First-principles data

GGA-PBEsol gives a niobium-for-zirconium substitution (NbZr) in ZrAuZn4 in P6/mmm (1 in 6) a density of states within about 0.4 eV of the Fermi level of 0.400 states/eV per atom.